First-principles data

According to DFT (r2SCAN), Y<sub>4</sub>MnGa<sub>12</sub> (Im-3m) has a minimum Mn–Ga interatomic distance of 2.51 angstrom, a nearest-neighbour spacing d(Ga–Ga) of 2.79 angstrom and a minimum Y–Ga interatomic distance of 3.03 angstrom.

At the r²SCAN+rVV10 level, Fr2AgAsBr6 (Fm-3m) shows a valence-band separation E<sub>v1</sub> − E<sub>v2</sub> of 0.75 eV.

At the DFT (r2SCAN) level, CaAg3Ge2 (Immm) shows an ε<sub>2</sub> at 3 eV excluding the intraband (Drude) term of 12 and an ε<sub>2</sub> at 5 eV excluding the intraband (Drude) term of 6.3.

At the r²SCAN+rVV10 level, AgSn<sub>5</sub>Te<sub>6</sub> (C2/m) shows a shear modulus G of 20.6 GPa, a Young's modulus E of 54.2 GPa, a Poisson ratio of 0.32, a mass density of 6.74 g/cc, an inverse volume compressibility of 49.4 GPa and a universal anisotropy index (5G_V/G<sub>R</sub> + K<sub>V</sub>/K<sub>R</sub> − 6) of 1.6.

At the DFT (r2SCAN) level, Sc<sub>4</sub>CoSe (Pnma) shows a plasma frequency of 1.60 eV, an rms band velocity at the Fermi level of 1.65 ×10⁵ m/s, a ρ<sub>0λ</sub> product of 35.5 ×10⁻¹⁶ Ω m², a minimum plasma frequency of 0.80 eV, a maximum Drude plasma frequency of 2.46 eV and a ρ<sub>0λ</sub> along the best axis of 16.0 ×10⁻¹⁶ Ω m².

According to DFT (r2SCAN), ZrCo<sub>4</sub>Ge<sub>6</sub> (I-42m) has a volume of 14.7 Å³/atom.

At the r²SCAN+rVV10 level, C<sub>24</sub>H<sub>22</sub>Mn<sub>3</sub>N<sub>28</sub> (C2) shows a T<sub>MF</sub> of 90 K and a Weiss temperature θ<sub>W</sub> of -59 K.

At the r²SCAN+rVV10 level, Fr2KNbTe4 (I-42m) shows a volume of 45.2 Å³/atom.

At the DFT (r2SCAN) level, Ba<sub>3</sub>Ca(CN<sub>2</sub>)N<sub>2</sub> (Pnma) shows a calculated smallest direct band-gap energy E<sub>g</sub>,dir of 1.64 eV.

At the DFT (r2SCAN) level, Sr<sub>2</sub>RhIrZn<sub>6</sub> (R-3m) shows an enthalpy of formation of -0.38 eV per atom.

At the DFT (r2SCAN) level, CoNi<sub>2</sub>Pd (P4/mmm) shows a saturation magnetization of 0.90 T and a spin polarization at the Fermi level of -65 %.

At the r²SCAN+U+rVV10 level, KTl<sub>2</sub>CrBr<sub>6</sub> (R-3) shows an electron DOS effective mass of 2.4 m₀, an effective density of states at the conduction band edge at 300 K of 9.6e+19 cm^-3, an energy of the next same-spin conduction band above the lowest conduction band of 0.12 eV, an E<sub>CBM</sub>(opposite spin) − E<sub>CBM</sub> of 1.49 eV, a hole effective mass m<sub>p</sub>* of 1.6 m₀ and a m<sub>h</sub>* (DOS) of 0.98 m₀.